Simulation summary

formula  symmetry  case  theory  remark  result
Pb-doped InGaZnO4 (R3m, 6.25% of Zn sites, 7.7×10²⁰ cm⁻³)  -  crystal with Ga and Zn in separate layers, periodic array of neutral dopants, at the undoped r2SCAN lattice, site symmetry m, no spin-orbit coupling  r2SCAN  not checked against measurements  band velocity relative to the undoped band's (corrected for the array's band folding, conduction band, at the level that one electron per dopant would reach) 0.89; spectral weight kept by the unfolded band (conduction band, at the level that one electron per dopant would reach) 88 %; share of the band on Pb (conduction band, at the level that one electron per dopant would reach) 2.0 %; share of the band on the replaced atom before doping (conduction band, at the level that one electron per dopant would reach) 0.5 %
isolated ZnO(0001) slab of 7 cation planes built from the P6_3mc wurtzite phase  -  2×2 cell, with 2 × (OH⁻ added on the positive face and H⁺ added on the negative face), doped with 1 Be for Zn per 36 Å² cell, dopants in the middle layers  r²SCAN on r²SCAN+rVV10 geometries  not checked against measurements; sensitive to the arrangement of H; its sign can depend on which middle layer the dopants took  change on doping in the vacuum-level step (polarization's positive face minus polarization's negative face) 0.20 eV
amorphous In2O3 with an amorphous HfO2 overlayer  -  added N atom (bonded to 1 In at 2.07 Å and 3 Hf at 2.12 to 2.25 Å; 1.5 Å into the amorphous HfO2 from the interface) at an O vacancy with 2 N in place of 2 O beside it (charge +3; spin moment 1 μB; 1.0 Å into the amorphous In2O3 from the interface) in a stack  PBEsol ΔSCF on HSE06 geometries  atoms' shifts narrowly missed their lab check; one small model of the interface; the mean of any spin-split line; includes a wider rearrangement of the stack; an unsure alignment; atoms move off their sites; the defect has rebonded away from its first site  core-level N 1s binding energy (from the valence band maximum of amorphous In2O3, calibrated to one measured line) 394.86 eV
4H-SiC  -  B_C–Ge_Si pair, in its lowest form at each charge  DD-r²SCAN  the spin is unsure; not checked against measurements  lowest principal value of the elastic dipole (positive if it expands the crystal) (charge +1, Fermi level at the valence band top) 7.9 eV; middle principal value of the elastic dipole (positive if it expands the crystal) (charge +1, Fermi level at the valence band top) 9.3 eV; highest principal value of the elastic dipole (positive if it expands the crystal) (charge +1, Fermi level at the valence band top) 14.7 eV
HfSiO4  I4_1/amd, no. 141  Sn_Hf center, charge -1, spin 1/2, about D2d symmetry, nucleus: O with 1 Si at 1.62 Å and 2 Hf at 2.08 to 2.32 Å, 4.59 Å from the atom with the most spin, mean of 4 alike  HSE06  this charge is never the stable one  principal ¹⁷O hyperfine value (smallest in size) -8.08 MHz; principal ¹⁷O hyperfine value (middle in size) -8.15 MHz; principal ¹⁷O hyperfine value (largest in size) -12.0 MHz; core-polarization part of the isotropic ¹⁷O hyperfine coupling 0.84 MHz
one adsorbed Pt atom on a (111)-oriented Au substrate compressed by 3% along both in-plane directions  -  -  RPBE  the same calculation in r2SCAN+rVV10 missed its lab check on metal adatoms  adsorption energy from the free atom (negative if bound) -3.188 eV
pseudomorphic Si0.75Ge0.25 on Si(001)  -  Ge atom (bonded to 4 Si at 2.39 to 2.40 Å; 3.8 Å from the defect's centre; 6.2 Å into the Si0.75Ge0.25 from the other interface) at a Ge vacancy (charge 0; 7.6 Å into the Si0.75Ge0.25 from the interface) in a stack  HSE06 ΔSCF  atoms' shifts narrowly missed their lab check; one small model of the interface  core-level Ge 2p binding-energy shift (relative to the mean line inside the Si0.75Ge0.25 without the defect) -0.09 eV
[Pt(HSO4)(H2O)3]⁺(aq) = [Pt(SO4)(H2O)3](aq) + H⁺(aq)  -  ligand, in any protonation state: sulfate  r²SCAN-D4/SMD//B3LYP-D4 with no outer waters and a literature proton hydration energy  the same calculation in ωB97M-V/SMD missed its lab check; the method's mean absolute error on like measurements is 4.0 log units  pKa at 25 °C -7.4
one Cd atom on free-standing monolayer 1T-PtS2 with two S vacancies, one in each face and as close as they can be  -  -  RPBE on r²SCAN+rVV10 geometries  the same calculation in r2SCAN+rVV10 missed its lab check; the empty opening is metastable  binding energy (at its deepest site, against the free atom, positive if bound) 0.24 eV; energy relative to the free atom (at the transition state for passing through) 1.19 eV; energy relative to an adatom on the pristine sheet (at its deepest site) -0.62 eV; energy relative to an adatom on the pristine sheet (at the transition state for passing through) 0.81 eV
c-BN  -  In_i center, in the lowest form on its migration path  PBEsol  not checked against measurements  lowest principal value of the elastic dipole (positive if it expands the crystal) (charge +1, Fermi level at the valence band top) 49.0 eV; middle principal value of the elastic dipole (positive if it expands the crystal) (charge +1, Fermi level at the valence band top) 56.2 eV; highest principal value of the elastic dipole (positive if it expands the crystal) (charge +1, Fermi level at the valence band top) 85.0 eV
gaseous CoCl2(SMe2)  -  name: dichloro(dimethyl sulfide)cobalt  G0W0@ωB97X-D3(BJ)//ωB97X-D3(BJ)  not checked against measurements  binding energy of occupied level 1 (counted from the highest, with levels of like energy grouped) 9.7 eV; binding energy of occupied level 2 (counted from the highest, with levels of like energy grouped) 9.8 eV; binding energy of occupied level 3 (counted from the highest, with levels of like energy grouped) 10.3 eV; binding energy of occupied level 4 (counted from the highest, with levels of like energy grouped) 10.5 eV; binding energy of occupied level 5 (counted from the highest, with levels of like energy grouped) 10.6 eV; binding energy of occupied level 6 (counted from the highest, with levels of like energy grouped) 10.8 eV
AlRu  Pm-3m, no. 221  vacancy-mediated K diffusion, on Ru's site, paired with a vacancy of Ru, rich limits set by the pure elements or spontaneous vacancies, ignoring other compounds  PBEsol on r²SCAN geometries  the same calculation in r2SCAN missed its lab check; may not be converged with the cell's size; an upper bound; diffusion in real samples may be far faster  activation energy of diffusion with equilibrium vacancies (Ru-rich) 3.68 eV; activation energy of diffusion with equilibrium vacancies (Al-rich) 2.42 eV